{"compound": "SrCaCd2P3", "space_group": "Cm, no. 8", "method": "PET-OMAD-S (machine-learned potential)", "polycrystalline shear modulus in the Voigt-Reuss-Hill approximation [GPa]": 34.59, "VRH-averaged elastic modulus E [GPa]": 85.95, "ω_max(Γ) of the simulation cell [1/cm]": 405.6, "mixing energy relative to Sr2Cd2P3 and Ca2Cd2P3 in the C2/m structure [meV atom⁻¹]": 6.712, "Hill-averaged Poisson ratio": 0.242, "longitudinal wave speed c_L in a polycrystal [km/s]": 4.662}
{"compound": "BaAgSi", "space_group": "P213", "method": "PET-MAD-S 1.6 (machine-learned potential)", "polycrystalline shear modulus in the Voigt-Reuss-Hill approximation [GPa]": 18.87, "VRH-averaged elastic modulus E [GPa]": 50.07, "c11 [GPa]": 65.82, "c12 [GPa]": 39.28, "c44 [GPa]": 23.90, "Hill-averaged Poisson ratio": 0.327}